{"compound": "the gas-phase reaction NbCl5(OMe2) → NbCl5 + Me2O", "method": "a collision-limit estimate on ωB97M-V//PBE0-D3(BJ)", "remark": "not checked against measurements", "log10 of an upper bound on the high-pressure rate constant in s⁻¹ (200 °C)": 9.5, "log10 of an upper bound on the high-pressure rate constant in s⁻¹ (300 °C)": 10.9, "log10 of an upper bound on the high-pressure rate constant in s⁻¹ (400 °C)": 11.9}